DFT results

amorphous In-Zn oxide (In:Zn = 1:5), Zn atom (bonded to 4 O; 3.98 Å from the defect) at an O vacancy with one H 3.5 Å away (charge -1; as H on metal; the missing O was bonded to 1 In and 3 Zn; the metals nearest to the vacant site are In at 1.6 Å, Zn at 1.9 Å, Zn at 2.6 Å, Zn at 2.6 Å and Zn at 3.0 Å); r²SCAN (remark: not checked against measurements; a learned potential made the glass; metals trap two of the electrons, and in HSE06 such forms are almost never as stable as charge +1; includes a lasting rearrangement of the glass; without the cell's charged background, about 0.2 eV higher per unit of positive charge; with the core hole its sign may differ); initial-state Zn 1s binding-energy shift (relative to its element's mean in the defect-free film) 0.74 eV; initial-state Zn 1s binding-energy shift (relative to the same atom without the defect) 0.17 eV
amorphous indium gallium zinc oxide with an atomic ratio of In:Ga:Zn = 2:1:3, Zn atom (bonded to 4 O; 3.92 Å from the defect) at interstitial H (charge -1; as H on metal; nearest metals In at 1.9 Å, In at 2.0 Å, In at 3.0 Å, Zn at 3.5 Å and Zn at 3.6 Å); r²SCAN (remark: not checked against measurements; a learned potential made the glass; usually not the lowest form at this charge; includes a lasting rearrangement of the glass; without the cell's charged background, about 0.2 eV higher per unit of positive charge; with the core hole its sign may differ); initial-state Zn 1s binding-energy shift (relative to its element's mean in the defect-free film) 0.15 eV; initial-state Zn 1s binding-energy shift (relative to the same atom without the defect) 0.10 eV
amorphous InZnO_x (In/Zn = 1/2), Zn atom (with a share of the trapped electrons; neighbours O at 1.92, 1.98 and 2.10 Å; nearest metal Zn at 2.39 Å; 1.83 Å from the defect) at an O vacancy (charge 0; the missing O was bonded to 1 In and 3 Zn; nearest metals Zn at 1.7 Å, Zn at 1.8 Å, In at 2.2 Å, Zn at 2.7 Å and In at 3.0 Å); r²SCAN (remark: not checked against measurements; a learned potential made the glass; it may ionize in a larger cell; includes a lasting rearrangement of the glass; with the core hole its sign may differ); initial-state Zn 1s binding-energy shift (relative to its element's mean in the defect-free film) 0.57 eV; initial-state Zn 1s binding-energy shift (relative to the same atom without the defect) 0.30 eV
amorphous GaZnO_x (Ga/Zn = 1/5), Zn atom (bonded to 4 O; 3.91 Å from the defect) at an O vacancy holding two H (charge +2; as one H on metal and a hydroxyl; the missing O was bonded to 4 Zn; nearest metals Zn at 1.9 Å, Zn at 1.9 Å, Zn at 2.3 Å, Zn at 2.9 Å and Zn at 3.1 Å); r²SCAN (remark: not checked against measurements; a learned potential made the glass; without the cell's charged background, about 0.2 eV higher per unit of positive charge; with the core hole its sign may differ); initial-state Zn 1s binding-energy shift (relative to its element's mean in the defect-free film) 0.17 eV; initial-state Zn 1s binding-energy shift (relative to the same atom without the defect) 0.50 eV